First-principles data

PBEsol predicts that randomly distributed substitutional S on Al sites in aluminum (Al) (Fm-3m) (12.0 per 100 lattice sites) (remark: the lattice partly rebuilt itself on relaxing; a cell changed shape, which a film might not allow) has a shortest distance from S to the nearest S of 2.98 Å, a shortest distance from S to the nearest Al of 2.29 Å and a shortest distance from Al to the nearest Al of 2.58 Å.